Simulation summary

Q: What does r2SCAN give for Sc$_{3}$ZrZn$_{2}$ in P4/mmm, no. 123?
A: The states at the Fermi level per eV per atom of its element (Sc 3d) is 1.00, the states at the Fermi level per eV per atom of its element (Zr 4d) is 1.29 and the states at the Fermi level per eV per atom of its element (Zn 3d) is 0.016.

Task: estimate the r2SCAN result for BaIr$_{2}$BP in I4mm, no. 107.
Answer: states at the Fermi level per eV per atom of its element (Ba 5d) 0.14, states at the Fermi level per eV per atom of its element (Ir 5d) 0.24, states at the Fermi level per eV per atom of its element (B 2p) 0.10 and states at the Fermi level per eV per atom of its element (P 3p) 0.22